We ran DD-r2SCAN on N on O's site next to Si on Hf's site in HfSiO4 [I41/amd] (in its lowest form at each charge) (remark: the supercell may bias an open shell's anisotropy; not checked against measurements) and found that its slope of the formation energy with tensile biaxial strain in the (001) plane (charge 0) is 440 meV/%, its slope of the formation energy with tensile strain under uniaxial stress along [100] (charge 0, minimum over orientations) is 180 meV/% and its slope of the formation energy with tensile strain under uniaxial stress along [100] (charge 0, maximum over orientations) is 237 meV/%. When a defect pair of zinc on the aluminum site and yttrium on the aluminum site in α-alumina [R-3c] (lowest-energy configuration for each charge state) is calculated with HSEsol (remark: the supercell may bias an open shell's anisotropy; not checked against measurements), the slope of the formation energy with tensile biaxial strain in the (001) plane (charge +1, Fermi level at the valence band top) is -498 meV/%, the slope of the formation energy with tensile strain under uniaxial stress along [100] (charge +1, Fermi level at the valence band top, minimum over orientations) is -209 meV/% and the slope of the formation energy with tensile strain under uniaxial stress along [100] (charge +1, Fermi level at the valence band top, maximum over orientations) is -143 meV/%. When molybdenum on the tin site in rutile tin dioxide (lowest-energy configuration for each charge state) is calculated with r2SCAN (remark: the supercell may bias an open shell's anisotropy; not checked against measurements), the slope of the formation energy with tensile biaxial strain in the (001) plane (charge 0) is 36 meV/% and the slope of the formation energy with tensile strain under uniaxial stress along [100] (charge 0) is 7 meV/%. When a defect pair of titanium on the hafnium site and lanthanum on the zirconium site in ordered Hf0.5Zr0.5O2 [Pc] (ordered alloy, ground-state structure in each charge state) is calculated with r2SCAN (remark: the pair may not be bound; the supercell may bias an open shell's anisotropy; not checked against measurements), the slope of the formation energy with tensile biaxial strain in the (001) plane (charge -3, Fermi level at the valence band top) is -257 meV/% and the slope of the formation energy with tensile strain under uniaxial stress along [100] (charge -3, Fermi level at the valence band top) is -7 meV/%. We ran DD-r2SCAN on Ca on Y's site next to interstitial H in cubic Y2O3 [Ia-3] (in its lowest form at each charge) (remark: the supercell may bias an open shell's anisotropy; not checked against measurements) and found that its slope of the formation energy with tensile biaxial strain in the (001) plane (charge +1, Fermi level at the valence band top, minimum over orientations) is -93 meV/%, its slope of the formation energy with tensile biaxial strain in the (001) plane (charge +1, Fermi level at the valence band top, maximum over orientations) is 3 meV/%, its slope of the formation energy with tensile strain under uniaxial stress along [110] (charge +1, Fermi level at the valence band top, minimum over orientations) is -53 meV/% and its slope of the formation energy with tensile strain under uniaxial stress along [110] (charge +1, Fermi level at the valence band top, maximum over orientations) is 1 meV/%. When a defect pair of magnesium on the silicon site and hafnium on the silicon site in alpha-quartz silica (lowest-energy configuration for each charge state) is calculated with DD-r2SCAN (remark: the supercell may bias an open shell's anisotropy; depends on the cell's size; not checked against measurements), the slope of the formation energy with tensile biaxial strain in the (001) plane (charge -1, Fermi level at the valence band top) is -181 meV/%, the slope of the formation energy with tensile strain under uniaxial stress along [100] (charge -1, Fermi level at the valence band top, minimum over orientations) is -127 meV/% and the slope of the formation energy with tensile strain under uniaxial stress along [100] (charge -1, Fermi level at the valence band top, maximum over orientations) is -46 meV/%. We ran r2SCAN on a defect pair of zirconium on the gallium site and iron on the gallium site in beta-gallium oxide (lowest-energy configuration for each charge state) (remark: the supercell may bias an open shell's anisotropy; not checked against measurements) and found that its slope of the formation energy with tensile biaxial strain in the (001) plane (charge +1, Fermi level at the valence band top) is -160 meV/% and its slope of the formation energy with tensile strain under uniaxial stress along [100] (charge +1, Fermi level at the valence band top) is -29 meV/%. We ran HSE06 on Sc on Mg's site next to a vacancy of O in MgO [Fm-3m] (in its lowest form at each charge) (remark: the pair may not be bound; the supercell may bias an open shell's anisotropy; not checked against measurements) and found that its slope of the formation energy with tensile biaxial strain in the (001) plane (charge +2, Fermi level at the valence band top, minimum over orientations) is -125 meV/%, its slope of the formation energy with tensile biaxial strain in the (001) plane (charge +2, Fermi level at the valence band top, maximum over orientations) is -116 meV/%, its slope of the formation energy with tensile strain under uniaxial stress along [110] (charge +2, Fermi level at the valence band top, minimum over orientations) is -60 meV/% and its slope of the formation energy with tensile strain under uniaxial stress along [110] (charge +2, Fermi level at the valence band top, maximum over orientations) is -56 meV/%. When Ba on Hf's site next to Sn on Hf's site in monoclinic HfO2 [P21/c] (in its lowest form at each charge) is calculated with HSE06 (remark: the supercell may bias an open shell's anisotropy; not checked against measurements), the slope of the formation energy with tensile biaxial strain in the (001) plane (charge -1, Fermi level at the valence band top) is -336 meV/% and the slope of the formation energy with tensile strain under uniaxial stress along [100] (charge -1, Fermi level at the valence band top) is -126 meV/%. When a defect pair of an oxygen vacancy defect and nitrogen on the oxygen site in cubic scandium oxide (lowest-energy configuration for each charge state) is calculated with r2SCAN (remark: the supercell may bias an open shell's anisotropy; not checked against measurements), the slope of the formation energy with tensile biaxial strain in the (001) plane (charge 0, minimum over orientations) is -41 meV/%, the slope of the formation energy with tensile biaxial strain in the (001) plane (charge 0, maximum over orientations) is -27 meV/%, the slope of the formation energy with tensile strain under uniaxial stress along [110] (charge 0, minimum over orientations) is -32 meV/% and the slope of the formation energy with tensile strain under uniaxial stress along [110] (charge 0, maximum over orientations) is 0 meV/%. We ran HSE06 on a defect pair of nitrogen on the oxygen site and nitrogen on the oxygen site in rhombohedral lanthanum aluminate [R-3c] (lowest-energy configuration for each charge state) (remark: rough, as the host's stress is far from linear; the supercell may bias an open shell's anisotropy; not checked against measurements) and found that its slope of the formation energy with tensile biaxial strain in the (001) plane (charge +2, Fermi level at the valence band top) is -251 meV/%, its slope of the formation energy with tensile strain under uniaxial stress along [100] (charge +2, Fermi level at the valence band top, minimum over orientations) is -77 meV/% and its slope of the formation energy with tensile strain under uniaxial stress along [100] (charge +2, Fermi level at the valence band top, maximum over orientations) is -15 meV/%. We ran HSEsol on a defect pair of chlorine on the oxygen site and aluminum on the zirconium site in monoclinic zirconia (lowest-energy configuration for each charge state) (remark: the supercell may bias an open shell's anisotropy; unreliable, as a carrier is only weakly bound; not checked against measurements) and found that its slope of the formation energy with tensile biaxial strain in the (001) plane (charge -1, Fermi level at the valence band top) is -18 meV/% and its slope of the formation energy with tensile strain under uniaxial stress along [100] (charge -1, Fermi level at the valence band top) is -76 meV/%.